## orthorhombic Fe3B (space group Pnma), uniaxial [001] strain of +0.5%
HSE results
density of states within about 0.4 eV of the Fermi level: 0.313 states/eV per atom
spin polarisation near the Fermi level: -28.41 %
largest spin moment on one atom: 3.048 μB

## rhombohedral Pt9GdMg2 (space group R-3m)
PET-OMat-S (machine-learned potential) results
remark: without LO-TO splitting
top optical phonon: 247 cm⁻¹